Calculated properties

We ran GGA-PBEsol on InGaN2 [P-4m2] (at 15 GPa) and found that its cell volume per atom is 12.3 Å^3/atom. We ran HSE06+BSE on Ge2N2O [Cmc21, orthorhombic] (+1.6% biaxial strain in the (001) plane, other dimensions held) and found that its BSE refractive index at 589 nm is 2.029. When Ge2N2O (phase not stated) is measured, the refractive index is 1.8 (film, GeO2 layer nitrided by long ammonia anneal).